Formula  Space group  Case  Functional  Remark  Result
gaseous 1-ethylcyclopentadiene (EtCpH)  -  C atom (bonded to H and 2 C; C-C 1.35 to 1.46 Å; the higher in binding energy of 2 such), isolated, in vacuum  r2SCAN on r2SCAN+rVV10 geometries  -  ground-state Bader charge of C -0.09 e; q_Bader(C) with the core hole (hole charge included) -1.21 e
Ir(111) (clean surface)  -  C atom (in C3H9AlN; bonded to 3 H and N; one of 3 alike) of reacted AlH3(NMe3) (split into C3H9AlN (on Ir) and 3 × H (on Ir)), adsorption density 0.98 nm⁻²  r2SCAN on r2SCAN+rVV10 geometries  other products may be lower; the hole is probably overscreened in this small cell; a charge-transfer final state, so the main line may lie higher  q_Bader(C) with the core hole (hole charge included) -0.84 e; gain in QTAIM electron population of the adsorbate due to the core hole (exaggerates the charge transfer) 0.59
Al3Sc  Pm-3m, #221  migration of the C interstitial, highest-energy TS for 3D migration, C coordination: 3 Al + 2 Sc  r²SCAN  -  Bader charge on C -2.68 e; volume of the C atom's Bader basin 17.4 Å³
amorphous SiO2 with 4.1 OH per nm²  -  C atom (in C3H8HfN; bonded to 2 H, N and C) of the adsorbed product of the step O-H* + (O)2Hf(NEtMe)2* → (O)3Hf(NEtMe)* + HNEtMe (earlier: Hf(NEtMe)4 binds at O-H and loses NEtMe as HNEtMe, then the grafted group loses NEtMe as HNEtMe to another O-H), coverage 0.69 per nm²  r2SCAN on r2SCAN+rVV10 geometries  one small patch, and a learned potential made the glass; the surface is metastable, as it has a lower form; the product may have lower forms  ground-state Bader charge of C 0.45 e; q_Bader(C) with the core hole (hole charge included) -0.72 e; gain in QTAIM electron population of the adsorbate due to the core hole (exaggerates the charge transfer) 0.14
pristine (010) facet of Pnma NiSi (smallest lattice constant b)  -  C atom (bonded to 3 F and C) of intact adsorbed CF3COOH, adsorption density 0.89 nm⁻²  r2SCAN on r2SCAN+rVV10 geometries  the thin slab distorts; the surface is metastable, as it has a lower form; at best metastable, as a reacted form is lower  ground-state Bader charge of C 1.84 e; q_Bader(C) with the core hole (hole charge included) 0.86 e; gain in QTAIM electron population of the adsorbate due to the core hole (exaggerates the charge transfer) 0.42
4H-SiC  -  B-H pair (B(C)–H(i)), 4H polytype, charge 0, on the C site with 4 Si at 1.89 Å, atom: C with 4 Si at 1.87 to 1.89 Å, 3.1 Å from the defect  r²SCAN  -  ground-state Bader charge of C -2.74 e; change in C Bader charge relative to the perfect crystal -0.01 e
monoclinic HfO2(-111) fluorinated to 18.3 F atoms/nm²  -  C atom (in C2H6, which has no bond to the surface; bonded to 3 H and C; one of 2 alike) of reacted AlMe3 (split into CH3Al (on F) and C2H6 (with no bond to the surface)), adsorption density 0.76 nm⁻²  r2SCAN on r2SCAN+rVV10 geometries  the surface is metastable, as it has a lower form; other products may be lower  ground-state Bader charge of C 0.03 e; q_Bader(C) with the core hole (hole charge included) -1.09 e; gain in QTAIM electron population of the adsorbate due to the core hole (exaggerates the charge transfer) 0.05; spread of initial-state C 1s binding-energy shifts over like sites (maximum minus minimum) 0.24 eV
amorphous Al2O3 with 7.2 OH per nm²  -  C atom (bonded to 2 C and N) of intact adsorbed aniline, coverage 0.90 per nm²  r2SCAN on r2SCAN+rVV10 geometries  one small patch, and a learned potential made the glass; the surface is metastable, as it has a lower form  ground-state Bader charge of C 0.20 e; q_Bader(C) with the core hole (hole charge included) -0.87 e; gain in QTAIM electron population of the adsorbate due to the core hole (exaggerates the charge transfer) 0.09
Si(100)-p(2×2) (clean, buckled dimers)  -  C atom (bonded to H, 2 C and Pt) of intact adsorbed Pt(MeCp)Me3, adsorption density 0.85 nm⁻²  r2SCAN on r2SCAN+rVV10 geometries  partly dissociated, with a bond stretched by over 18%; at best metastable, as a reacted form is lower; less sure, as electrons probably drifted into a level that the hole pulls down  q_Bader(C) with the core hole (hole charge included) -1.20 e; gain in QTAIM electron population of the adsorbate due to the core hole (exaggerates the charge transfer) 0.26
Cu(111) (clean surface)  -  C atom (bonded to 3 H and N) of intact adsorbed MeNH2, adsorption density 1.14 nm⁻²  r2SCAN on r2SCAN+rVV10 geometries  -  ground-state Bader charge of C 0.32 e; q_Bader(C) with the core hole (hole charge included) -0.82 e; gain in QTAIM electron population of the adsorbate due to the core hole (exaggerates the charge transfer) 0.38
Mo(110) with one threefold-site O atom per two top-layer Mo atoms (2×1 periodicity)  -  C atom (bonded to 3 H and C) of intact adsorbed HexSH, adsorption density 0.89 nm⁻²  r2SCAN on r2SCAN+rVV10 geometries  at best metastable, as a reacted form is lower  ground-state Bader charge of C 0.11 e
Ru(0001)-p(2×2)-O (θ = 1/4, hcp sites)  -  C atom (in C2H5; bonded to 3 H and C) of reacted GaEt3 (split into C4H10Ga (on Ru) and C2H5 (on Ru)), adsorption density 0.99 nm⁻²  r2SCAN on r2SCAN+rVV10 geometries  other products may be lower  ground-state Bader charge of C -0.01 e; q_Bader(C) with the core hole (hole charge included) -1.13 e; gain in QTAIM electron population of the adsorbate due to the core hole (exaggerates the charge transfer) 0.55